With r2SCAN+rVV10, we obtain for CaSnI4 (P21/m) a mean electron mass of 0.83 electron masses. Calculations on NiCr2Se4 (C2/m) with DFT-r2SCAN yield a mean electron mass of 1.19 electron masses. With DFT-r2SCAN, we obtain for SrZn4O5 (Amm2) a mean electron mass of 0.28 electron masses. Calculations on WS4 (C2) with r2SCAN+D4 yield a mean electron mass of 0.45 electron masses.